Calculated properties

monoclinic HfO2 (-111) surface after fluorination (18.3 × 10¹⁴ F atoms/cm²), surface F atom (bonded to Hf; 0.4 Å below the adsorbate-free surface's top heavy atom; one of 2 alike) beside intact adsorbed acetone, adsorption density 0.76 nm⁻² | PBEsol ΔSCF on r²SCAN+rVV10 geometries (remark: its lab check passed, but had no case like this; the surface is metastable, as it has a lower form; a bond of the surface opens) | core-level F 1s binding energy (from the vacuum level of the adsorbate-free surface, calibrated to one measured line) 691.09 eV